Computed values

1. Ga$_{2}$Cd$_{3}$As$_{2}$Se$_{2}$S (Imm2, orthorhombic), start: r²SCAN, carriers: electrons: G0W0 from r²SCAN, with spin-orbit coupling where it matters, averaged at 300 K mean electron mass by G0W0 0.09 mₑ
2. KBC5 (P-6m2): G0W0 from r²SCAN, with spin-orbit coupling where it matters, averaged at 300 K, over all directions mean electron mass by G0W0 0.25 mₑ
3. 3C-SiC, start: r²SCAN, carriers: electrons: G0W0 from r²SCAN, with spin-orbit coupling where it matters, averaged at 300 K mean electron mass by G0W0 0.29 mₑ
4. KNbSe2 (Cm): G0W0 from r²SCAN, with spin-orbit coupling where it matters, averaged at 300 K, over all directions mean electron mass by G0W0 2.90 mₑ
5. Ga$_{2}$In$_{2}$ZnAs$_{4}$Te (P1, triclinic), start: r²SCAN, carriers: electrons: G0W0 from r²SCAN, with spin-orbit coupling where it matters, averaged at 300 K, over all directions mean electron mass by G0W0 0.06 mₑ
6. BaTa2O6 (P4/mmm): G0W0 from r²SCAN, with spin-orbit coupling where it matters, averaged at 300 K, over all directions mean electron mass by G0W0 0.44 mₑ